Simulation summary

Compound, Space group, System, Theory, Remark, Result
"HF adsorbed on Si0.5Ge0.5(100)-(2×1), with one H on each dimer atom", -, "coverage 0.82 per nm², intact", RPA+rSE@PBEsol//r2SCAN+rVV10, "not checked against measurements; probably bound too strongly, as single excitations are large; one random arrangement of the alloy", E_ads (negative for stable adsorption) -0.21 eV
silicon dangling bond (three carbon neighbors) with added fluorine near the interface between SiO2 and the polar faces of 4H-SiC, -, "4H-SiC(0001) Si-face/SiO2, interface no. 1, 0.8 Å on the semiconductor side", DFT-HSE06, one site in one model, "integrated spin density in charge state 0 0.00 Bohr magnetons; length of the shortest bond formed by the F atom, with Si, charge state 0 1.59 angstrom; IAO partial charge on F (charge state 0) -0.52 e"
the gas-phase ion-pair formation e⁻ + SiH2(NSi2H6) → SiH2⁻ + NSi2H6⁺ (rearranged) + e⁻, -, -, ωB97M-V//ωB97X-D3(BJ), not checked against measurements, thermochemical onset at 0 K 8.35 eV
an In vacancy with added H near the interface of amorphous HfO2 on amorphous In3GaZn2O8, -, 3.2 Å into the amorphous In3GaZn2O8 from interface 1, DFT-r2SCAN, one site in one model; not checked against measurements, "binding energy relative to interstitial H 6.3 Å into amorphous In3GaZn2O8, bound positive, midgap Fermi level of amorphous In3GaZn2O8 1.05 eV; hydrogen binding energy with respect to interstitial H 6.3 Å into amorphous In3GaZn2O8 (positive = bound), Fermi level at the conduction-band minimum of amorphous In3GaZn2O8 1.42 eV"
4H-SiC(0001) surface with each topmost Si atom capped by one H atom, -, "O atom (in HO2; bonded to O, and to Si of the surface; accepting an H bond from O) of reacted O3 (split into OH (with H from the slab, on Si) and HO2 (with H from the slab, on Si)), surface concentration Γ = 1.02 nm⁻²", PBEsol ΔSCF on r2SCAN+rVV10 geometries, "not checked against measurements; other products may be lower; less sure, as electrons probably drifted into a level that the hole pulls down", core-level O 1s binding-energy shift (relative to O bonded to 2 O in gaseous O3) -9.05 eV
gaseous Te(vinyl), -, name: vinyltellurium, ωB97M-V//ωB97X-D3(BJ), -, Te 5p weight in the excess-electron MO of the relaxed anion 88 %; C 2p weight in the excess-electron MO of the relaxed anion 11 %; RMS radius of the excess-electron orbital in the relaxed anion 1.9 angstrom
"Cu2O(100) model of the Cu native oxide, with 5.6 bridging OH sites per nm²", -, "reaction C5H7O2* + H* → Hacac at a full inhibitor layer of acetylacetone (enol) (bound by Hacac + OH* → C5H7O2* + H2O; 2.8 per nm²), surface cell area 1.43 nm²", rev-vdW-DF2//r2SCAN+rVV10, r2SCAN+rVV10 missed its lab check on layers' densities and losses, "reaction energy to the adsorbed products 1.70 eV; energy change of reaction, with the gaseous product released from the surface 2.72 eV; ΔE_des (gaseous product) 1.01 eV"
wurtzite BeO, P63mc, "vacancy of O next to interstitial H, in its lowest form at each charge", DFT-HSE06, not checked against measurements, "E_f(strained) − E_f(unstrained) for q = -3 at EF = E_VBM, hydrostatic ΔV/V0 = -1.5% 334 meV; E_f(strained) − E_f(unstrained) for q = -3 at EF = E_VBM, hydrostatic ΔV/V0 = +1.5% -336 meV; change in defect formation energy at -2% biaxial strain in the (001) plane for charge state -3, with the Fermi level at the VBM 292 meV; change in defect formation energy at +2% biaxial strain in the (001) plane for charge state -3, with the Fermi level at the VBM -723 meV; formation enthalpy change of the defect in charge state -3 with uniaxial loading along [100] to -1% strain, preferred orientation, Fermi energy at the valence-band edge 13 meV; formation enthalpy change of the defect in charge state -3 with uniaxial loading along [100] to +1% strain, preferred orientation, Fermi energy at the valence-band edge -183 meV"